Calculated properties

| compound | space group | theory | result |
|---|---|---|---|
| Al₂CuLiTe₄ | I4̄, #82 | r2SCAN+D4 | average high-frequency dielectric constant 7.030; directionally averaged long-wavelength refractive index 2.651; double refraction (ne − no) -0.002 |
| tetragonal zircon bismuth vanadate | - | r2SCAN+rVV10 | computed minimum vertical band gap 2.836 eV |
| delafossite AgInO2 | R-3m | HSE06 hybrid DFT | min. optical phonon freq. at Γ (imag. as negative) 81.71 cm^-1 |
| Zr₃HfNa₂N₆ | Cm, #8 | DFT (PBEsol) | bulk elastic modulus 139 GPa |